Calculated properties

| crystal | space group | system | theory | ⟨d_NN⟩ [Å] | shortest Ti nearest-neighbour distance [Å] | maximum first-shell bond length around titanium [Å] |
|---|---|---|---|---|---|---|
| TiCsO6I | No. 149 | -3% equibiaxial strain in (0001), other strain components zero | r²SCAN | 2.004 | 1.946 | 1.946 |